DFT results

Task: estimate the HISS result for a vacancy–phosphorus defect pair (VSi–PSi) in low quartz (silica) (spin-polarized, total moment 1 μB at charge state -2 and 0 μB at charge state -3, not the lowest-energy structure but a metastable one at charge state -3) (remark: one charge is never the lowest (negative U); an unsure charge correction; such values missed their lab check).
Answer: Franck–Condon shift d_FC in charge state -2, from the geometry of charge state -3 1.54 eV and Franck–Condon shift d_FC in charge state -3, from the geometry of charge state -2 1.97 eV

Task: estimate the transition-state theory on r²SCAN+rVV10 result for the reaction O-H* + SiCl4 → O-SiCl3* + HCl (first ligand exchange) on chlorinated α-Al2O3(0001) with surface densities of 5.1 nm⁻² terminal Cl and 5.1 nm⁻² bridging OH (slab area 1.37 nm² per cell) (remark: this method missed its lab check on barriers).
Answer: log10 reaction rate (s⁻¹ per free site, from the gas, 1 Torr, 100 °C) -38.7, log10 reaction rate (s⁻¹ per free site, from the gas, 1 Torr, 200 °C) -30.4, log10 reaction rate (s⁻¹ per free site, from the gas, 1 Torr, 300 °C) -25.0, log10 reaction rate (s⁻¹ per free site, from the gas, 1 Torr, 400 °C) -21.2, log10 of the first-order rate constant in s⁻¹ for barrier crossing from the adsorbed state at 100 °C -30.4 and log10 of the first-order rate constant in s⁻¹ for barrier crossing from the adsorbed state at 200 °C -21.6

Task: estimate the DD-PBE0 on HSE06 geometries result for a substitutional platinum atom (PtC) in diamond (carbon) (-2 charge state, spin-1, near-C_3v symmetry) (remark: the ground state is unsure).
Answer: combined contribution of all carbon atoms to the net spin magnetisation 1.39 electrons and combined contribution of all platinum atoms to the net spin magnetisation 0.61 electrons

Q: What does r²SCAN on r²SCAN+rVV10 geometries give for an F atom (in F3S; bonded to S, and to Hf of the surface; F-S 1.86 Å, F-surface Hf 2.26 Å) of reacted SF4 (split into F3S (on Hf and O) and F (on Hf)) on bare monoclinic HfO2(-111) (coverage 0.76 per nm²) (remark: other products may be lower)?
A: The ground-state partial charge on F from Bader analysis is -0.66 e, the final-state Bader charge of F, including the core-hole charge is 0.01 e and the core-hole-induced increase in the adsorbate's Bader electron count (overestimates CT) is 0.26.

Q: What does PBEsol + harmonic transition-state theory on rescaled r²SCAN geometries and vibrations give for an additional C atom in a-Ru80P20 (averaged over cells, tunneling neglected) (remark: not checked against measurements; for H in metallic glasses such barriers are mostly above the measured ones; a learned potential made the glass; may be off by several orders of magnitude)?
A: The log₁₀ D (D in m²/s) at 25 °C is -31.5, the log₁₀ D (D in m²/s) at 100 °C is -26.5 and the log₁₀ D (D in m²/s) at 400 °C is -17.6.

Task: estimate the HSE06 on r²SCAN geometries result for an O atom (bonded to 2 In and 2 Zn; 3.04 Å from the defect) at an O vacancy (charge +2; the missing O was bonded to 3 In; nearest metals In at 2.3 Å, In at 2.7 Å, In at 2.8 Å, Zn at 2.9 Å and Zn at 3.0 Å) in amorphous In-Zn oxide (In:Zn = 2:1) (remark: such values missed their lab check; a learned potential made the glass; includes a lasting rearrangement of the glass).
Answer: ¹⁷O quadrupole coupling C_Q (eQV_zz/h) 3.95 MHz

Q: What does harmonic transition-state theory on r²SCAN+rVV10//rev-vdW-DF2 give for the reaction CHOH* → COH* + H* on Al-terminated D023-ZrAl3(110) (remark: the same calculation in rev-vdW-DF2 missed its lab check on barriers)?
A: The log10 of the forward rate coefficient in s⁻¹ at 200 °C is 1.8, the log10 of the forward rate coefficient in s⁻¹ at 300 °C is 3.7, the log10 of the forward rate coefficient in s⁻¹ at 400 °C is 5.0 and the log10 of the site-normalized backward rate constant in s⁻¹ at unit coverages, 300 °C is 7.4.

Task: estimate the LAK on r²SCAN+rVV10 geometries result for 2H-MoSe2 (P63/mmc) with Ge on 2.08% of the Se sites (6.7×10²⁰ cm⁻³) (bulk layered crystal, periodic array of neutral dopants, at the undoped r2SCAN+rVV10 lattice, no spin-orbit coupling) (remark: not checked against measurements; one dopant per cell can't show mixed charge states).
Answer: number of free carriers each dopant contributes to the host bands 0.00